GW (G0W0@r²SCAN) predicts that HgVO₃ (space group P1̄, #2) has a calculated bandgap of 3.22 eV.

r²SCAN+rVV10 predicts that RbAuI₂ (space group C2/m, #12) has a formation energy of -0.82 eV per atom.

HSE06 hybrid DFT gives CsNbW₂O₉ (space group Cmm2, #35) (remark: without LO-TO splitting) a maximum zone-center phonon frequency (no LO-TO splitting) of 977 cm⁻¹.

r²SCAN+rVV10 gives KBa₂NbS₄F₂ (space group P1̄, #2) a calculated smallest direct band-gap energy E_g,dir of 2.77 eV.